Calculated properties

Within TM, triclinic AgHg2GaSe2S2 (space group No. 1) (lattice fixed to that of AgHg2InSe2S2) (remark: doubtful: the gap is so narrow that the bands may be crossed or inverted) is found to have a computed smallest direct gap of 0.041 eV.